DFT results

Calculations on Ti2FeCoSb2 (R3m) with r²SCAN yield a density of 7.28 g/cm³, an energy above competing phases of 33 meV/atom, a cohesive energy of 4.46 eV/atom and a states at Fermi level of 0.43 per eV per atom.
Calculations on TaFeGe (Pnma) with PBEsol yield a bulk modulus of 227 GPa.
Calculations on pyrochlore Y2Ti2O7 (Fd-3m) (face: (0 0 1)) with r²SCAN yield a surface energy of the lowest termination of (001) of 1.318 J/m².
Calculations on Zn2SeS (P-4m2) with HSE06 yield a theoretical least direct gap of 2.68 eV, a density of 4.67 g/cm³ and an energy above competing phases of 11 meV/atom.
With r²SCAN, we obtain for L11 PtAg (R-3m) a volume of 16.0 Å³ per atom.
With r²SCAN, we obtain for Ca4AuZr3V8O32 (Cm) a bulk modulus of 120 GPa.
With r²SCAN, we obtain for the (10-14) surface of La2CSe (R-3m) a surface energy of 0.53 J/m².
Calculations on CsAlTiO4 (Imm2) with r²SCAN yield a theoretical band gap of 4.50 eV.
With r²SCAN, we obtain for Au2CdSn (Pm) a bulk modulus of 76 GPa.
With the study of a defect (r²SCAN+rVV10, against HSE06's band edges), we obtain for the point defect Cu_i in Ag3SbSe2S2 (C2) a defect's formation energy in mid-gap, under the growth that favours it of 0.68 eV and an interstitial's formation energy in mid-gap, from its element of 0.16 eV.
With HSE06, we obtain for K2ThO3 (C2/c) a theoretical band gap of 5.26 eV.
Calculations on the (001) surface of K3Bi2I6Br3 (P21/c) with r²SCAN+rVV10 yield a surface energy of 0.14 J/m².
With HSE06, we obtain for Cu2HgGeSeS3 (Cm) a theoretical least direct gap of 0.97 eV and a theoretical band gap with spin-orbit coupling of 0.96 eV.
Calculations on Pb15BiSe16 (Im-3m) with r²SCAN+rVV10 yield a density of 8.23 g/cm³, an energy above competing phases of 19 meV/atom, a cohesive energy of 3.52 eV/atom and a states at Fermi level of 0.17 per eV per atom.
With band alignment in G0W0 (on r²SCAN's bands), we obtain for the (10-1) surface of Nb9O21(AsO4) (C2) an ionisation energy by G0W0 of 8.59 eV and an electron affinity by G0W0 at the most stable face of 4.57 eV.
Calculations on Mn5Fe5Ga2 (C2/m) with r²SCAN yield a density of 7.36 g/cm³, an energy above competing phases of 103 meV/atom, a cohesive energy of 3.77 eV/atom and a states at Fermi level of 0.52 per eV per atom.